Calculated properties

1. (101)-oriented alpha-cristobalite SiO₂ with a silanol number of 4.9 OH/nm2 (all single silanols), reaction O-SiHCl2* + NH2 → O-SiCl2* + NH3 (hydrogen abstraction by a radical; following O-H* + SiHCl3 → O-SiHCl2* + HCl; the grafted Si is bonded to one O of the surface), 1.63 nm² surface cell: r2SCAN+rVV10 (remark: charges from the smooth valence density) Bader charge of the reacting Si atom at the transition state 2.80 e, Bader charge of the reacting H atom at the transition state -0.41 e, Bader charge of the reacting N atom at the transition state -0.88 e